Within MACE-MPA-0 (machine-learned potential), MgInZr8Ag2 in I4/mmm is found to have a second-order elastic constant C44 of 52.13 GPa, an isotropic Poisson ratio (VRH) of 0.323, a longitudinal sound speed in the polycrystalline material of 4.274 km s⁻¹, a shear sound speed (polycrystalline) of 2.184 km s⁻¹ and a Debye temperature from elastic constants of 259.8 K. Within MS-B86bl, Pb2TeBrCl in C2/m is found to have a calculated bandgap of 1.92 eV. Within PET-OMat-S (machine-learned potential), MgZn3SSe3 in Cm is found to have an atomic volume of 23.5 Å3/atom. Within PET-MAD-S 1.6 (machine-learned potential), Sn2Ge3Si3 in Cmm2 is found to have a Debye temperature from elastic constants of 323.2 K.